DFT results

With r2SCAN, we obtain for cubic barium fluoride(110) (d$_{slab}$ = 8.7 Å) an ionization potential of 6.80 eV. Calculations on neutral antisite arsenic on the phosphorus sublattice (site 1 of 2) in Al$_7$P$_4$As$_3$ [P1] (28-atom simulation cell) with optB88-vdW yield a theoretical widest gap near the Fermi level of 1.542 eV and a theoretical gap between filled and empty levels of 1.542 eV. Calculations on GaZnFe$_4$ [C2/m] with PBEsol+SOC yield a density of states within about 0.2 eV of the Fermi level of 0.424 states/eV per atom, a largest spin moment on one atom of 2.278 μB and a largest orbital moment on one atom, in size of 0.056 μB. Calculations on Ni$_3$K$_2$Se$_4$(010) [Fddd] (d$_{slab}$ = 10.4 Å) with HISS (remark: doubtful: it includes the strain energy of another functional's geometry) yield a surface energy of 1.09 J/m². With rVV10, we obtain for the neutral sulfur vacancy in Hf$_3$SSe$_3$Te$_2$ [P3m1] (36-atom simulation cell, with respect to the elemental phases) a formation energy of 4.54 eV. With HSE03, we obtain for Pd9Al2Bi [P4/mmm] a density of states within about 0.4 eV of the Fermi level of 0.446 states/eV per atom. With r2SCAN, we obtain for NiNbSi [Pnma] a volume of 13.4 Å³ per atom. With HSE06, we obtain for Co$_4$Fe(10$\bar{1}$1) [P$\bar{3}$m1] (d$_{slab}$ = 8.5 Å) a theoretical band gap of 0.00 eV. With PBEsol, we obtain for Pd$_2$Pt$_3$Fe$_4$(001) [C2/m] (d$_{slab}$ = 23.0 Å) a net magnetic moment of 1.53 μB per atom. With MS2, we obtain for silver at the germanium position (next to 6 Pd and 3 Ti) in PdTiGe [P$\bar{6}$2m] (1 out of 9) (remark: doubtful: the average over energy may be far from the value at the Fermi level itself, and can even change the other way) a density of states within about 0.4 eV of the Fermi level of 0.640 states/eV per atom. Calculations on ReMoS$_3$Te [Pm] with r2SCAN+rVV10 yield a density of states within about 0.4 eV of the Fermi level of 0.408 states/eV per atom. With r2SCAN, we obtain for SnFe$_5$(10$\bar{1}$0) [P$\bar{3}$m1] (d$_{slab}$ = 3.5 Å) a surface energy of 2.14 J/m².